Computed values

Within DFT (r2SCAN), TiSi2 deposited on AlP(110) is found to have an interface energy of 1.50 J/m².